r²SCAN, of the electrons alone, at long wavelengths gives Li2Si2O5 (space group Ccc2, no. 37) an optical birefringence of 0.013 and a refraction index of 1.556. When Li2Si2O5 (Ccc2) is measured, the refractive index is 1.558 (low-temperature form, at 589 nm, greatest principal value).
r²SCAN+rVV10 predicts that K2P2S6 (space group Immm) has an average volume per atom of 25.2 Å^3/atom.